bare monoclinic-phase HfO2 (001) substrate, F atom (bonded to W; one of 2 alike) of intact adsorbed WF6, surface concentration Γ = 0.95 nm⁻² by r2SCAN ΔSCF on r2SCAN+rVV10 geometries (remark: not checked against measurements; the surface is metastable, as it has a lower form; at best metastable, as a reacted form is lower; a bond of the surface opens; less sure, as electrons probably drifted into a level that the hole pulls down) → E_B(F 1s) − E_B(F 1s, F bonded to W in WF6 gas) -1.41 eV, electronic relaxation part of the fluorine 1s XPS shift, referenced to F attached to W in WF6 vapour -1.36 eV